Compound; Symmetry; Case; Theory; (1+/1-) level relative to the valence band maximum [eV]; (1+/1-) level's depth below the conduction band minimum [eV]
Cu2CdGeSeS3; Cm; F replacing S (FS), 2a site at (0.89, 0, 0.75); r2SCAN with HSE06 band edges; 0.88; 0.53